DFT results

OFR2 gives monoclinic ordered Al0.25In0.75As0.25Sb0.75 (Cm) an atomic volume of 31 Å³ per atom.
r²SCAN predicts that Sr8ZnAg (Cmmm) has an atomic volume of 45 Å³ per atom.
SevenNet-0 (machine-learned potential) gives MnNiGe (Cmcm) an atomic volume of 13 Å³ per atom.
GGA-PBEsol gives orthorhombic La2Y2Hf3 (Amm2) an atomic volume of 27 Å³ per atom.